r²SCAN+rVV10 gives a surface Ru atom (bonded to 9 Ru, and to C of the adsorbate; level with the adsorbate-free surface's top heavy atom; one of 2 alike) beside intact adsorbed Mo(C6H6)2 on pristine ruthenium (0001) substrate (coverage 0.99 per nm²) (remark: partly dissociated, with a bond stretched by over 18%; at best metastable, as a reacted form is lower) a min. Ru-Ru bond distance of 2.57 angstrom, a largest bonded Ru–Ru distance of 2.74 angstrom and a Ru–C(ads) bond length of 2.56 angstrom.